First-principles data

Calculations on F_i in an Ru(0001)/a-HfO$_{2}$/Ru(0001) stack (7.4 Å from the electrode's outer plane at interface 1, in the amorphous HfO2, 10.5×10¹³ per cm²) with DFT-r2SCAN (remark: one site in one model; includes another atom's leaving its site; includes a wider rearrangement of the stack; only one void was searched; not checked against measurements) yield an E^f at E$_{F}$ of the metal electrode, vs. F$_{2}$ molecules of -4.75 eV.

Calculations on H replacing O in the TiN(001) / a-HfO$_{2}$ / TiN(001) stack (8.3 Å from the electrode's outer plane at interface 1, in the amorphous HfO2, at a site bonded to 3 Hf, 8.6×10¹³ per cm²) with DFT-HSE06 (remark: one site in one model; includes a wider rearrangement of the stack; not checked against measurements) yield an E$_{f}$ at the electrode's E$_{F}$ (H$_{2}$ and O$_{2}$ molecule references) of 5.24 eV.

With LAK, we obtain for Hf on Mo's site in a stack of monoclinic HfO2(010) between Mo(110) electrodes with 5.6 more O per nm² (in the electrode's outer plane at interface 1, at a site bonded to 9 Mo + 2 O, 9.4×10¹³ per cm²) (remark: one site in one model; not checked against measurements) a formation energy at the electrode's Fermi level (against hcp Hf and bcc Mo) of -1.54 eV.